DFT results

## NbSeI (space group F-43m), (001) facet, d_slab = 10.7 Å
r2SCAN meta-GGA results
ionisation energy: 4.9 eV

## YCuS2 (space group P212121), P_S center (site 1 of 2), 1 out of 16
r2SCAN meta-GGA results
lattice parameter along the a axis: 4.206 angstrom
unit-cell parameter b: 6.069 angstrom
c-axis lattice parameter: 12.59 angstrom
average bond length at the dopant site (5 nearest neighbors): 2.551 angstrom
change in average atomic volume: 0.351 %

## Mo3Al8 (space group C2/m)
PET-MAD-S 1.6 (machine-learned potential) results
volume: 15 Å³ per atom

## Pd3Sb2 (space group Ibam), (010) facet, d_slab = 16.3 Å
r2SCAN meta-GGA results
average nearest-neighbor distance ⟨dNN⟩: 2.646 angstrom
distance between the top and bottom atomic planes of the slab: 14.21 angstrom
minimum distance between any two atoms: 2.624 angstrom